According to r2SCAN+rVV10, the reaction Si3H8(g) → SiH(SiH3)2* + H* (dissociative adsorption) at two neighbouring atoms of a step's edge (bare Si and bare Si) on otherwise H-covered Si(001)-2×1 with unrebonded SB steps (4.73 nm² cell) (remark: its electronic state is in doubt) has a ZPE contribution to the surface reaction barrier Ea, referenced to the adsorbed reactant of -0.10 eV and a ΔE_ZPE of the TS with respect to the separated reactants of -0.08 eV. According to r2SCAN+rVV10, the reaction O-H* + Ta(NMe2)5 → O-Ta(NMe2)4* + HNMe2 (first ligand exchange) on hydroxylated monoclinic ZrO2(-111), with 4.5 bridging OH per nm² (1.33 nm² cell) has a zero-point vibrational energy (ZPVE) correction to the barrier from the adsorbed state of -0.05 eV, a change in zero-point energy from the separated reactants to the transition state of -0.07 eV and a ZPE correction to the reaction energy from separated reactants to separated products of -0.02 eV. According to r2SCAN+rVV10, the etch step (*N)2(*NH)Si(NH2) + HF(g) + H2O(g) → (*N)(*NH)SiF(NH2) + *NH + H2O(g) (HF breaking the Si-N back bond (to *N), with H2O as the proton's relay) on β-Si3N4(0001) with 6.0 × 10^14 cm⁻² NH2 and 6.0 × 10^14 cm⁻² NH (A = 1.50 nm² per surface cell) has a zero-point energy contribution to the activation energy from the adsorbed state of 0.05 eV, a ZPVE correction to the saddle-point energy relative to isolated reactants of 0.23 eV, a ΔZPE for co-adsorbing both reactant molecules prior to reaction of 0.18 eV and a ZPE correction to the reaction energy (separated reactants → separated products) of 0.16 eV. According to r2SCAN+rVV10, the etch step (*Ge)2(*GeH)Ge(SH) + HCl(g) → (*Ge)2GeCl(SH) + *GeH2 (HCl breaking the Ge-Ge dimer bond) on Ge(100) 2×1 with each dimer SH-capped on one atom and H-capped on the other, the SH-capped atoms all on the same side of the row (site Ge with starting Ge–S and Ge–Ge distances of 2.26 and 2.45, 2.46, 2.50 Å, cell 1.28 nm²) has a zero-point energy contribution to the activation energy from the adsorbed state of -0.09 eV, a ZPVE correction to the saddle-point energy relative to isolated reactants of -0.04 eV, a ΔZPE of adsorption before reaction of 0.05 eV and a ZPVE correction to ΔE_rxn (product relative to separated reactants) of 0.06 eV. At the r2SCAN+rVV10 level, the etch step ClF3(g) → ClF2 (near the surface, with no covalent bond to it) + F (on 1 Se), where the ClF2 is held as an anion (ClF3 breaking its Cl-F bond) on monolayer WSe2 (1.51 nm² slab model) shows a zero-point contribution to the activation barrier measured from the adsorbed reactant of -0.02 eV, a ΔE_ZPE of the transition state vs. separated reactants of -0.03 eV, a ΔZPE for reactant adsorption of 0 eV and a ZPE correction to ΔE_rxn (product relative to separated reactants) of -0.02 eV. According to r2SCAN+rVV10, the reaction O-Sn(NMe2)3* + H2O → O-Sn(NMe2)2(OH)* + HNMe2 (co-reactant's ligand exchange; following O-H* + Sn(NMe2)4 → O-Sn(NMe2)3* + HNMe2; the grafted Sn is bonded to one O and one OH of the surface) on hydroxylated β-Ga2O3(010), with 5.8 terminal OH and 5.8 bridging OH per nm² (1.37 nm² cell) (remark: the reference surface relaxed to a lower form; the saddle may be that of another motion) has a ZPE contribution to the surface reaction barrier Ea, referenced to the adsorbed reactant of -0.08 eV and a ΔE_ZPE of the TS with respect to the separated reactants of 0.04 eV. According to r2SCAN+rVV10, the reaction O-H* + AlMe3 → O-AlMe2* + CH4 (first ligand exchange) on chlorinated α-Al2O3(0001), with 5.1 terminal Cl and 5.1 bridging OH per nm² (1.37 nm² cell) has a zero-point vibrational energy (ZPVE) correction to the barrier from the adsorbed state of -0.01 eV, a change in zero-point energy from the separated reactants to the transition state of -0.01 eV, a zero-point correction to the adsorption energy of the unreacted molecule of -0.01 eV and a ZPE correction to the reaction energy from separated reactants to separated products of -0.06 eV. At the r2SCAN+rVV10 level, the etch step (*C)2(*CF)CF + HF(g) → (*C)(*CF)CF2 + *CH (HF breaking the C-C back bond) on diamond(100)-(2×1), with one F on each dimer atom (1.01 nm² cell) shows a zero-point contribution to the activation barrier measured from the adsorbed reactant of -0.07 eV, a ΔE_ZPE of the transition state vs. separated reactants of -0.04 eV, a ΔZPE for reactant adsorption of 0.03 eV and a ZPE correction to ΔE_rxn (product relative to separated reactants) of 0.18 eV. According to r2SCAN+rVV10, the etch step (*O)2SiF2 + Cl2(g) → (*O)SiClF2 + *OCl (Cl2 breaking the Si-O back bond; once the site has reacted with 1 HF) on α-quartz SiO2(10-10) with a vicinal silanol density of 7.6 nm⁻² (1.31 nm² slab model) has a zero-point contribution to the activation barrier measured from the adsorbed reactant of -0.03 eV, a ΔE_ZPE of the transition state vs. separated reactants of 0.00 eV, a ΔZPE for reactant adsorption of 0.02 eV and a ZPE correction to ΔE_rxn (product relative to separated reactants) of 0.01 eV. According to r2SCAN+rVV10, the reaction CH2* → CH* + H* (decomposition of an adsorbed fragment; the group's H moves to a surface Ge atom that is two bonds from its site) bridging the two atoms of one dimer (Ge and Ge) on otherwise clean Si(001)-2×1 with a top layer of Ge (lateral cell size 2.36 nm²) has a ZPE correction to Ea of -0.19 eV and a zero-point correction to the reaction energy of -0.10 eV. According to r2SCAN+rVV10, the reaction SiH3(NiPr2) → SiH3* + NiPr2* (dissociative adsorption) on W(110) with an ordered (2×1) O adlayer in triply coordinated sites at θ = 1/2 (lateral cell area of 1.13 nm²) has a ZPE contribution to the surface reaction barrier Ea, referenced to the adsorbed reactant of -0.04 eV, a ΔE_ZPE of the TS with respect to the separated reactants of -0.04 eV, a zero-point correction to E_ads before reaction of -0.01 eV and a ZPE(product) − ZPE(separated reactants) of -0.07 eV. According to r2SCAN+rVV10, the reaction TiCl3* → TiCl2* + Cl* (further dissociation; following TiCl4 → TiCl3* + Cl*; the grafted Ti is bonded to three Al of the surface) on clean aluminum (111) surface (lateral cell area of 1.10 nm²) has a ZPE correction to the activation barrier, measured from the start of the path of -0.01 eV and a ZPE correction to the reaction energy of 0.00 eV. According to r2SCAN+rVV10, the reaction O-H* + TiCl4 → O-TiCl3* + HCl (first ligand exchange) on 4H-SiC(0001), with one OH on each top Si atom (0.98 nm² cell) (remark: on the hexagonally stacked one of this polytype's two terraces) has a zero-point vibrational energy (ZPVE) correction to the barrier from the adsorbed state of -0.09 eV, a change in zero-point energy from the separated reactants to the transition state of -0.07 eV, a zero-point correction to the adsorption energy of the unreacted molecule of 0.01 eV and a ZPE correction to the reaction energy from separated reactants to separated products of -0.11 eV. According to r2SCAN+rVV10, the reaction PH3(g) + Cl* → PH2* + HCl(g) (exchange with a surface group; the molecule's H atom bonds to the surface group's Cl atom, and the rest of the molecule stays on the surface) at a surface In atom on InSb (110) surface, otherwise clean (Sb-H at a neighbouring site, 1.80 nm² periodic surface cell) (remark: the saddle may be that of another motion) has a ZPE contribution to the surface reaction barrier Ea, referenced to the adsorbed reactant of -0.08 eV and a ΔE_ZPE of the TS with respect to the separated reactants of -0.01 eV.